Task: estimate the rev-vdW-DF2 result for Ga on the Pt site (site 2 of 3) in Pt3TeSe5 (P3m1) (1 in 12).
Answer: substitution energy -0.41 eV